orthorhombic Hg2TaOF5 (Amm2); HSE; calculated band-gap energy 3.88 eV
tetragonal CsTlTe2 (I-4m2); HSE; calculated band-gap energy 0.73 eV